| Crystal | Space group | Case | Method | Result |
|---|---|---|---|---|
| CuTiZr2 | - | film with its surfaces parallel to the (110) planes, thickness t ≈ 11 Å | r²SCAN-L | vacuum work function 3.82 eV |
| (11-20) rhombohedral Bi2SrLi4 surface | R-3m, no. 166 | 4.8 Å slab | HSE | computed band gap Eg 1.15 eV |
| monoclinic AlGa6N7 | Cm, no. 8 | neutral vacant N site (site 2 of 7), relative to the pure elements, supercell of 28 atoms | GGA-PBEsol | formation energy 3.71 eV |
| (10-10) hexagonal AlZn3Ca2 surface | P6_3/mmc, no. 194 | 9.6 Å slab | HSE | computed band gap Eg 0.00 eV |